{"compound": "telluropalladinite (Pd₉Te₄)", "system": "(001) surface plane", "method": "DFT (r2SCAN)", "work function [eV]": 4.68}
{"compound": "monoclinic Co₂Fe₈Si(40-3) surface", "space_group": "#12", "method": "DFT (r2SCAN)", "work function [eV]": 4.81}
{"compound": "cubic Hf₄N(111) surface", "space_group": "#221", "method": "DFT (r2SCAN)", "work function [eV]": 4.33}
{"compound": "orthorhombic Sc₆SbSe₄(001) surface", "space_group": "#63", "method": "DFT (r2SCAN)", "work function [eV]": 2.51}
{"compound": "Nd2Pt3Sn5", "space_group": "Cmc21", "system": "(100) surface", "method": "DFT (r2SCAN)", "work function [eV]": 3.99}
{"compound": "rhombohedral SnInTe₂(11-26) surface", "space_group": "#166", "method": "r2SCAN+rVV10", "work function [eV]": 4.38}
{"compound": "SmNi2As2", "space_group": "P4/nmm", "system": "(103) surface, no spin", "method": "DFT (r2SCAN)", "work function [eV]": 4.13}
{"compound": "orthorhombic GaTi₂Ge₃(110) surface", "space_group": "#38", "method": "DFT (r2SCAN)", "work function [eV]": 4.28}
{"compound": "cubic ordered V₃Ge₀.₅Si₀.₅(111) surface", "space_group": "#200", "method": "DFT (r2SCAN)", "work function [eV]": 3.96}
{"compound": "Y3AuO", "space_group": "Pnma", "system": "(021) surface", "method": "r2SCAN+rVV10", "work function [eV]": 3.46}
{"compound": "C40 niobium digermanide(22-43) surface", "method": "DFT (r2SCAN)", "work function [eV]": 4.38}
{"compound": "orthorhombic GaPt₃B(130) surface", "space_group": "#63", "method": "DFT (r2SCAN)", "work function [eV]": 5.07}
{"compound": "tetragonal Pt₂Fe(001) surface", "space_group": "#139", "method": "DFT (r2SCAN)", "work function [eV]": 5.08}
{"compound": "CrB-type SrSi", "space_group": "Cmcm", "system": "(010) surface", "method": "r2SCAN+rVV10", "work function [eV]": 1.78}
{"compound": "trigonal dicopper telluride (Cu₂Te)", "space_group": "#164", "system": "(001) surface plane", "method": "DFT (r2SCAN)", "work function [eV]": 4.38}
{"compound": "tetragonal Nb₅Te₄(110) surface", "space_group": "#87", "method": "DFT (r2SCAN)", "work function [eV]": 3.85}